| Formula | Symmetry | Functional | Result |
|---|---|---|---|
| Ti5SiB2 | I4/mcm | DFT-r2SCAN | logarithmic volume derivative of the magnetic moment 0.92; bulk modulus B 161 GPa |
| IrRh2MgO6 | R3 | DFT-r2SCAN | bulk/shear modulus ratio 2.42; vl 6.44 km/s; shear-wave speed cs 3.32 km/s; average elastic wave velocity vm 3.72 km/s; θD 505 K; theoretical minimum κL 1.5 W/(m K) |